DFT results

The (110) surface of ZrO2 [Pca21] (10.9 Å film) was studied in DFT-HSE06, where its average distance from each atom to its closest neighbor equals 2.043 Å, its film thickness (nucleus to nucleus) equals 9.431 Å and its closest atom–atom distance equals 1.949 Å.